* copper(110)/lanthanum zirconate (110), fit 2: r2SCAN+rVV10 (remark: this method failed a lab check: work of separation) separation work 1.01 J/m²
* Fm-3m CeO2(110) on F-43m GaP(110): r2SCAN+rVV10 with HSE06 band edges valence-band offset (CeO2 minus GaP) -2.58 eV, conduction-band offset (CeO2 minus GaP) -1.32 eV
* Y2MoO6(100) covered by gallium phosphide (100): r2SCAN+rVV10 with HSE06 band edges valence-band offset (GaP minus Y2MoO6) 2.59 eV, conduction-band offset (GaP minus Y2MoO6) 1.48 eV
* copper indium sulfide (101) covered by silica(110) (I-42d): r2SCAN+rVV10 with HSE06 band edges valence-band offset (SiO2 minus CuInS2) -3.72 eV, conduction-band offset (SiO2 minus CuInS2) 2.91 eV
* zinc-blende boron nitride (110)/bismuth selenide (0001): r2SCAN+rVV10 separation work 0.348 J/m², shortest film–substrate distance 3.12 angstrom, interface dipole potential step ΔV 0.207 eV
* PdIn contact on InGaP2(001): r2SCAN interface energy E_int 0.757 J/m²
* titanium aluminide (101) on top of gallium phosphate (10-12), fit 2: r2SCAN+rVV10 with HSE06 band edges (remark: this method failed a lab check: a barrier's change between two metals on one substrate) Schottky barrier to the conduction band 2.29 eV, Schottky barrier to the valence band 4.42 eV
* P4/ncc Sr3SiO5(101) on Fm-3m SrSe(100): r2SCAN+rVV10 with HSE06 band edges valence-band offset (Sr3SiO5 minus SrSe) -1.26 eV, conduction-band offset (Sr3SiO5 minus SrSe) 1.42 eV
* R3c LiNbO3(11-20) on Pnnm CaCl2(100): r2SCAN+rVV10 separation work 0.948 J/m², shortest film–substrate distance 2.27 angstrom, interface dipole potential step ΔV -1.66 eV
* Ca3V on amorphous Al2O3: r2SCAN with HSE06 band edges (remark: a learned potential made the glass; doubtful) Schottky barrier to the valence band 5.02 eV
* lanthanum gallate (001) covered by scandium(III) selenide (001): r2SCAN+rVV10 with HSE06 band edges valence-band offset (Sc2Se3 minus LaGaO3) 1.87 eV, conduction-band offset (Sc2Se3 minus LaGaO3) -2.38 eV
* magnesium(0001)/niobium diboride (0001), fit 3: r2SCAN+rVV10 separation work 3.05 J/m², shortest film–substrate distance 2.43 angstrom, work function of Mg minus that of NbB2 -2.58 eV
* intermetallic Ca3Hg2 in P4/mbm, #127: r2SCAN energy liberated by reaction with solid Al 0.47 eV per Al atom, weight gain in the first step of aluminum uptake 10.3 %
* aluminum antimonide/In0.5625Ga0.4375Sb heterojunction, strained to InP0.4375Sb0.5625 (001): HSE06 + SOC conduction-band offset (In0.5625Ga0.4375Sb minus AlSb) -0.687 eV, valence-band offset (AlSb minus In0.5625Ga0.4375Sb) -0.498 eV, calculated band gap of AlSb 1.40 eV, calculated band gap of In0.5625Ga0.4375Sb 0.211 eV
* Li2CeP2(0001)/indium monoselenide (0001) (P-6m2): r2SCAN+rVV10 separation work 0.397 J/m², shortest film–substrate distance 2.64 angstrom, interface dipole potential step ΔV -0.754 eV
* copper aluminum disulfide (110)/barium fluoride (110): r2SCAN+rVV10 separation work 0.862 J/m², shortest film–substrate distance 1.72 angstrom, interface dipole potential step ΔV 2.90 eV